Calculated properties

crystal  method  remark  reaction energy to form it from the gases CH4, NH3 and H2 [eV]
CH2NH2 on Si-terminated CoSi2(111)  RPBE//rev-vdW-DF2  the same calculation in rev-vdW-DF2 missed its lab check  1.58